Calculated properties

r2SCAN+rVV10 predicts that SrV2O5 [Pmmn] has a net magnetic moment μ of 0.00 μ_B/atom.
r²SCAN gives Au₂CaGa [Pnma, No. 62] a net magnetic moment μ of 0.00 μ_B/atom.